When AcAg2O4 [C2/c] is calculated with r²SCAN, the O 2p orbital occupancy per atom is 4.8 and the centroid of the occupied O 2p PDOS (E_VBM = 0) is -2.96 eV.